{"formula": "UCuC2", "sg": "P4/nmm", "case": "(100) surface, 3.5 Å film", "xc": "MACE-MPA-0 (machine-learned potential)", "surface energy per unit area [J m-2]": 1.5}
{"formula": "MoReS4", "sg": "C2/m", "xc": "r2SCAN+D3(BJ)", "unit-cell edge length a [Å]": 11.31, "length of lattice vector b [Å]": 6.491, "length of lattice vector c [Å]": 6.340, "theoretical density [g/cc]": 6.157, "average nearest-neighbour interatomic distance [Å]": 2.350, "β angle of the conventional unit cell [degrees]": 108.0}
{"formula": "Li2HfTeO6", "sg": "R3", "case": "neutral O vacancy (4-fold site), 70-atom cell, from the pure elements", "xc": "MACE-MPA-0 (machine-learned potential)", "defect formation energy [eV]": 2.9}
{"formula": "Sr2SO5", "sg": "C2", "xc": "LAK", "conduction-band effective mass [m_0]": 1.36}
{"formula": "MgYPd", "sg": "P-62m", "case": "cadmium atom occupying a magnesium lattice site, 1 in 9", "xc": "mTASK", "electronic density of states near the Fermi level (within about 0.4 eV) [states/eV per atom]": 0.644}
{"formula": "CaMgP2Se6", "case": "neutral antisite magnesium on the phosphorus sublattice in a sheet, 30-atom cell", "xc": "DFT-r2SCAN", "remark": "doubtful", "work function Φ [eV]": 6.1}
{"formula": "CuB2SnO6", "sg": "P-1", "case": "neutral antisite copper on the boron sublattice, 30-atom cell", "xc": "r2SCAN+rVV10", "total spin magnetic moment of the cell [μB]": 3, "largest atomic spin magnetic moment [μB]": 0.747}
{"formula": "NaZn2InS4", "sg": "Cm", "xc": "DFT-r2SCAN", "compression modulus [GPa]": 51}
{"formula": "ordered In0.5Ga0.5Se0.5Te0.5", "sg": "P3m1", "case": "neutral oxygen interstitial, 36-atom cell, from the pure elements", "xc": "HSE06+D3(BJ)", "remark": "doubtful: it includes the strain energy of another functional's geometry", "defect formation energy [eV]": -1.9}
{"formula": "MnSnS4", "sg": "P2/m", "case": "sheet, 1 layer", "xc": "PBEsol+DMFT", "largest screened d-shell local moment in the paramagnetic phase [μB]": 3.146, "largest instantaneous d-shell moment m_inst [μB]": 3.380}
{"formula": "ordered Hf0.75Zr0.25SeH2", "sg": "R3m", "xc": "GW (G0W0@PBEsol)", "theoretical energy band gap [eV]": 1.2}
{"formula": "Sc4C3", "sg": "I-43d", "xc": "DFT-PBEsol", "G_VRH [GPa]": 75.35, "E_Hill [GPa]": 187.9, "elastic stiffness constant C11 [GPa]": 240.9, "elastic stiffness constant C12 [GPa]": 65.31, "elastic stiffness constant C44 [GPa]": 68.03, "Hill-averaged Poisson ratio": 0.247}